Computed values

B2GP-PLYP-D3(BJ)//ωB97X-D3(BJ) predicts that the gas-phase dissociation CHFBrI → CHFI + Br (remark: not checked against measurements) has a bond dissociation energy (BDE) at 0 K of 2.68 eV.
r2SCAN+rVV10 predicts that AsH3 adsorbed on bare RuAl(110) (coverage 1.00 per nm², reacted: split into AsH (on Al and Ru) and 2 × H (on Ru), 2 As-H bonds opened) (remark: this method missed its lab check; other products may be lower) has a reactive adsorption energy from the gas (negative if exothermic) of -3.65 eV.
DFT (r2SCAN) gives Ag on Ti's site in rutile TiO2 [P42/mnm] (net spin 0 μB at charge +1 and 1 μB at charge 0) (remark: the same atoms are lower as another defect; depends on the cell's size; this method missed its lab check) a charge-state transition level (+/0) referenced to the VBM of 0.24 eV and a charge-state transition level (+/0) under the CBM of 1.97 eV.
rev-vdW-DF2 predicts that interstitial F in the subsurface of Al/Rh-terminated RhAl(110) (1.3 F atoms/nm², most stable site 2.15 to 4.3 Å deep) has a lowest of the three vibrational frequencies of F (host atoms fixed) of 255 cm^-1, a median of the three fluorine vibration frequencies in the rigid-lattice approximation of 265 cm^-1 and a F vib. freq. (fixed host, max. of 3 modes) of 497 cm^-1.
HSE06 ΔSCF on r2SCAN geometries predicts that B on Al's site next to a vacancy of N in wurtzite AlN [P63mc] (charge -1, atom: Al with 3 N at 1.92 to 2.06 Å and 1 B at 2.30 Å, 1.7 Å from the defect) (remark: such values missed their lab check, which had only other elements) has an Al 2p core-level shift (CLS) referenced to the ideal bulk crystal of -0.80 eV.
B2GP-PLYP-D3(BJ)//ωB97X-D3(BJ) gives the gas-phase dissociative electron attachment e⁻ + SiF(OMe)3 → Si(OMe)3 + F⁻ (remark: not checked against measurements) a thermodynamic threshold energy at 0 K of 3.65 eV.
DFT (PBEsol) predicts that Nᵢ diffusion in bcc wolfram (path: the lowest for long-range travel) (remark: this method missed its lab check) has a ΔP_min, lowest principal value of the transition-state elastic dipole tensor less the orientational average of the ground-state one (P > 0 for expansion) of -1.7 eV, a middle principal value of the elastic dipole difference between the transition state and the orientational average of the ground state, positive for expansion of 5.6 eV and a ΔP_max, largest principal elastic dipole of the transition state after subtracting the orientation-averaged ground-state dipole (positive for dilatation of the crystal) of 5.6 eV.
PBE0-D3(BJ) predicts that the gas-phase reaction CBr3 → CBr2 + Br has a bond strength as the dissociation enthalpy at T = 298 K of 244.9 kJ/mol and a ΔrS(298 K, 1 bar) of 127 J/(mol K).
r2SCAN with spin–orbit coupling gives L12 Pt3Ag [Pm-3m] (remark: not checked against measurements) a ballistic conductance per unit area across the (001) plane of 0.985 ×10¹⁵ S/m², a ballistic conductance per unit area across the (110) plane of 0.986 ×10¹⁵ S/m², a ballistic conductance per unit area across the (111) plane of 0.970 ×10¹⁵ S/m² and an orientation-averaged ballistic conductance per unit area of 0.991 ×10¹⁵ S/m².
r2SCAN molecular dynamics gives the recoil ejection of F from the surface of (101) surface of α-cristobalite (SiO₂) with 4.9 F nm⁻² (kick 25° from the outward normal at a random open azimuth to the F atom, which has 1 F-Si bond to the surface and is outermost, 1.63 nm² cell at 0 K) (remark: not checked against measurements) an estimated kinetic energy remaining in the outward motion of F once free of the surface, given a recoil of 8.116 eV of 0.03 eV and an estimated kinetic energy remaining in the outward motion of F once free of the surface, given a recoil of 11.24 eV of 3.05 eV.
DD-PBE0 on HSE06 geometries predicts that N in an interstitial position (Nᵢ) in zinc-blende gallium(III) arsenide [F-43m] (charge 0, spin 1/2, about C2v symmetry, nucleus: Ga with 1 N at 1.92 Å and 3 As at 2.42 to 2.56 Å, 3.01 Å from the atom with the most spin, mean of 2 alike) has a net unpaired spin inside the atomic Voronoi polyhedron of 0.014 electrons.
rev-vdW-DF2//r2SCAN+rVV10 predicts that the reaction Si2H6(g) → Si2H5* + H* (dissociative adsorption) at the two atoms of one dimer (bare Ge and bare Ge) on clean Ge₀.₈₇₅Sn₀.₁₂₅(001)-(2×1) at the in-plane lattice constant of Ge (−1.9% strain) (2.56 nm² cell) (remark: r2SCAN+rVV10 missed its lab check on barriers; one random arrangement of the alloy) has a transition-state energy relative to the adsorbed state of 0.61 eV, a ΔE_TS with reactants at infinite separation as reference of 0.16 eV, a barrier for the reverse reaction of 1.49 eV and an overall activation energy, largest rise from any state to a later one of 0.61 eV.
CCSD(T)//PBE0-D3(BJ) predicts that the gas-phase reaction ZrF4(CO) → ZrF4 + CO (remark: not checked against measurements) has a bond strength as the dissociation enthalpy at T = 298 K of 26.8 kJ/mol.
transition-state theory on RPBE//r2SCAN+rVV10 gives the reaction H* + H* → H2(g) (recombinative desorption) at two neighbouring top atoms (B-H and Ga-H) on H-covered GaN(0001) surface (H on three top atoms in four, 1.05 nm² cell) (remark: r2SCAN+rVV10 missed its lab check on barriers) a log10[k(700 °C)/s⁻¹] of 4.3, a log10[k(900 °C)/s⁻¹] of 5.9 and a log10[k(1100 °C)/s⁻¹] of 7.0.
DFT (r2SCAN) predicts that H trapped at a vacancy of Os in OsAl [Pm-3m] (H next to 1 Os and 4 Al) (remark: not checked against measurements) has an interstitial H–vacancy binding energy without zero-point correction (positive = attractive) of 0.81 eV and a ZPE-corrected binding energy of interstitial hydrogen to the vacancy (positive for attraction) of 0.86 eV.
r2SCAN+rVV10 gives H2 adsorbed on a full inhibitor layer of isopropanol (bound by iPrOH + OH* → C3H7O* + H2O; 3.6 per nm²) on a-Al₂O₃ slab with 7.2 surface OH per nm² (1.11 nm² cell) (remark: this method missed its lab check on layers' densities and losses; one patch of a glass that a learned potential made; the slab has a lower form) an energy of molecular adsorption, with negative values meaning bound of -0.12 eV.
transition-state theory with Eckart tunneling on PW6B95-D3(BJ)//ωB97X-D3(BJ) predicts that the gas-phase reaction between Ga(CH₃)₃ and OH yielding Ga(CH₂)(CH₃)₂ and H₂O by abstraction (remark: in ωB97M-V at 300 °C it's limited by collisions, so only an upper bound; overstated, as the saddle lies below the reactants) has a log₁₀[k_∞(100 °C)/(cm³ molec⁻¹ s⁻¹)] of -9.2, a log₁₀[k_∞(200 °C)/(cm³ molec⁻¹ s⁻¹)] of -9.2, a log₁₀[k_∞(300 °C)/(cm³ molec⁻¹ s⁻¹)] of -9.2 and a log₁₀[k_∞(400 °C)/(cm³ molec⁻¹ s⁻¹)] of -9.4.
DFT (LDA) gives cubic rocksalt (B1) Al₀.₈₃Sc₀.₁₇N with 8.33% gallium substitution on the cation sublattice (stress-free, one quasi-random Al36Sc8Ga4N48 cell) a lattice parameter a of 4.111 Å.
dielectric-dependent range-separated hybrid r2SCAN gives O adsorbed on free-standing single-layer WSi₂N₄ a charge state with the lowest formation energy at midgap E_F of -1 e, a highest stable charge state of 0.00 e and a lowest thermodynamically stable charge state of -2 e.
r2SCAN with HSE06 band edges gives Ag on the In site (Ag(In)) in IGZO [R3m] (with the pure elements as reservoirs) (remark: not checked against measurements) a defect formation enthalpy with the Fermi energy at midgap of 5.10 eV and a ground-state defect charge for E_F − E_V = E_g/2 of 0.00 e.
optB88-vdW//r2SCAN+rVV10 gives tetrakis(dimethylamido)hafnium adsorbed on a full inhibitor layer of 3-hexyne (bound by hexyne → C6H9* + H*; 2.6 per nm²), less one molecule per cell, on bare C54 TiSi₂(001) surface (1.57 nm² cell) (remark: not checked against measurements; the slab has a lower form) an energy of molecular adsorption, with negative values meaning bound of -1.89 eV.
LDA on r2SCAN geometries gives the coherent twin interface on the (111) plane in aluminium arsenide [F-43m] (a rotation twin) a change in electron potential energy across the fault in the direction of the cation face of 0.023 eV.
DFT (r2SCAN) gives monolayer In₂S₃ in the α-In₂Se₃ structure (at -2% biaxial strain, in a form with sixfold metals and the middle anion centred (AbCaB), on the polar form's lattice) (remark: not checked against measurements) an energy difference ΔE with respect to the polar phase of -5.63 meV per 5-atom cell.
hybrid DFT (HSE06) predicts that a dangling bond of O3≡Si• type near the Si(111)/SiO₂ interface (4.8 Å into the amorphous SiO2 from interface 2) (remark: one site in one model) has a net spin magnetic moment in charge state 0 of 1 Bohr magnetons, a shortest bond distance from the Si atom, to a neighbouring O, charge state 0 of 1.61 Å, a partial charge of the silicon atom from intrinsic atomic orbitals, charge state 0 of 1.40 e and a Hirshfeld spin population of the most spin-polarized atom, Si, charge state 0 of 0.69 Bohr magnetons.